Simulation summary

Ni₄Ti₃Mg [R-3m] by r2SCAN → CIE L* 73, a* value -3, CIELAB b* -5, CIE 1976 a,b chroma 6
Cu₄LaSr [Pmmm] by r2SCAN → nearest-neighbour Cu–Cu distance 2.43 Å, nearest-neighbour La–Cu distance 3.17 Å, nearest-neighbour Sr–Cu distance 3.20 Å
C₁₃H₈F₂N₄S [C2/c] by r2SCAN+rVV10 → nearest-neighbour C–H distance 1.08 Å, nearest-neighbour N–N distance 1.31 Å, nearest-neighbour C–F distance 1.34 Å, nearest-neighbour C–N distance 1.37 Å, nearest-neighbour C–C distance 1.38 Å, nearest-neighbour C–S distance 1.69 Å
BaCo₃C₄O₁₂ [R3] by r2SCAN+U → hole eff. mass (ab plane) 6.0 mₑ, hole effective mass along the c axis 11 mₑ